First-principles data

gaseous PCl2(NEtMe) was studied in PBE0-D3(BJ), where its smallest P-Cl interatomic distance, central atom to ligand equals 2.073 angstrom, its longest P–Cl distance from central atom to ligand equals 2.100 angstrom, its P-N bond length (central atom to ligand) equals 1.653 angstrom, its q_IAO of the central P equals 0.79 e and its net atomic charge of the central phosphorus atom by Bader partitioning equals 1.80 e.

gaseous PCl2(OSiMe3)⁻ (doublet, anion of: dichloro(trimethylsiloxy)phosphine) was studied in ωB97X-D3(BJ), where its shortest distance from the central phosphorus atom to a ligand chlorine atom equals 2.396 angstrom, its longest P(center)–Cl(ligand) distance equals 2.418 angstrom, its P–O interatomic distance equals 1.615 angstrom, its Cl–P–Cl angle equals 162 deg, its smallest ∠(Cl–P–O) equals 90 deg and its maximum bond angle θ(Cl-P-O) equals 91 deg.

Within PBE0-D3(BJ), gaseous PCl2(NHtBu) is found to have a smallest P-Cl interatomic distance, central atom to ligand of 2.061 angstrom, a longest P–Cl distance from central atom to ligand of 2.116 angstrom, a P-N bond length (central atom to ligand) of 1.657 angstrom, a q_IAO of the central P of 0.81 e and a net atomic charge of the central phosphorus atom by Bader partitioning of 1.80 e.

gaseous PCl2(OtBu)⁺ (doublet, cation of: (tert-butoxy)dichlorophosphine) was studied in ωB97X-D3(BJ), where its shortest distance from the central phosphorus atom to a ligand chlorine atom equals 1.952 angstrom, its longest P(center)–Cl(ligand) distance equals 1.968 angstrom, its P–O interatomic distance equals 1.524 angstrom, its Cl–P–Cl angle equals 109 deg, its smallest ∠(Cl–P–O) equals 108 deg and its maximum bond angle θ(Cl-P-O) equals 114 deg.